Simulation summary

According to MS0, KLiNb2O6 (space group Amm2) has a calculated smallest direct gap of 3.476 eV.
According to TM, Ti2HgBr4 (space group C2/m) (remark: doubtful: the gap is so narrow that the bands may be inverted) has a hole mass (harmonic mean over directions) of 1.239 m_e.
According to HSE06 hybrid DFT, CdMg4Te5 (space group P3m1) has a calculated smallest direct gap of 2.457 eV.
According to PET-MAD-S 1.6 (machine-learned potential), Ga6N3As2Sb (space group Cm) (remark: without LO-TO splitting) has a highest zone-center phonon of 621 cm-1.
At the rMGGAC level, Mo2N (space group I4_1/amd) (+3.6% shear strain between [110] and [001]) shows a density of states within about 0.2 eV of the Fermi level of 0.659 states/eV per atom.
According to HSE06 hybrid DFT, Mg3FeLu4 (space group P4/mmm) (on the lattice of Lu4FeZn3) has a density of states within about 0.2 eV of the Fermi level of 0.539 states/eV per atom.
At the DFT (PBEsol) level, VLi3O4 (space group I-42m) (remark: doubtful) shows a hole mass (harmonic mean over directions) of 5.803 m_e.
At the DFT (PBEsol) level, BaSrCu3O5 (space group C2/m) (C2/m order with 80% unlike pairs) shows a volume of 13.9 Å³/atom.